compound	symmetry	case	method	result
HfTaN2	P-3m1	-	DFT-PBEsol	density of states within about 0.2 eV of the Fermi energy 0.409 states/eV per atom; ⟨vF⟩ 4.893 10⁵ m/s; Voigt–Reuss–Hill shear modulus 208.6 GPa; E_VRH 509.7 GPa; single-crystal elastic constant C11 551.9 GPa; single-crystal elastic constant C12 152.7 GPa
Hf2Ge	I4/mcm	-3% biaxial strain in the (001) plane	DFT-HSE06	density of states within about 0.2 eV of the Fermi energy 0.310 states/eV per atom; elastic strain energy 29.56 meV atom⁻¹; average in-plane stress (tensile positive) -9.010 GPa